Simulation summary

## orthorhombic CoRhAl2 (Imm2)
GGA-PBEsol results
remark: doubtful: it includes the strain energy of another functional's geometry
formation energy: -0.81 eV/atom

## trigonal Cs4BiTaBr12 (P-3m1)
GGA-PBEsol results
formation energy: -1.45 eV/atom

## rhombohedral Zn2AsBr (R3m)
r2SCAN+rVV10 results
remark: doubtful: it includes the strain energy of another functional's geometry
formation energy: -0.49 eV/atom

## hexagonal Cs4SnPI3 (P-6m2)
GGA-PBE results
formation energy: -1.05 eV/atom